Computed values

## SrO6Cl2 (space group Fdd2), S substituting for Cl, 1 in 8
HSE06 hybrid DFT results
remark: doubtful: it includes the strain energy of another functional's geometry
substitution energy: -4.1 eV